DFT results

Compound; Space group; Method; Remark; Result
Mn9O8F2; C2; r2SCAN+U; the magnetic order is undecided; "largest atomic moment 4.06 μB; magnetisation 0.00 T"
hexagonal FeOs2Be3; P6_3/mmc, no. 194; DFT (PBE); -; "largest atomic moment 0.28 μB; magnetisation 0.06 T; size of the spin polarisation at Fermi level 2 %; lead of parallel spins over the best other order 1 meV per magnetic atom"